[r²SCAN+rVV10] Ba₃V₂Se₈(0001) in #166, outermost layer Ba, subsurface 3 Se: direction-averaged surface stress (tensile positive) = 0.4 N/m
[r²SCAN] CaPtSb(101) in #62, outermost layer Ca, subsurface CaPtSb: direction-averaged surface stress (tensile positive) = 0.3 N/m
[r²SCAN] PrO(111) in #225, outermost layer a half layer of Pr, subsurface O: direction-averaged surface stress (tensile positive) = 0.0 N/m
[r²SCAN] La₂Al₂Ge₃(10-1) in #12, outermost layer Ge, subsurface Al: direction-averaged surface stress (tensile positive) = 0.8 N/m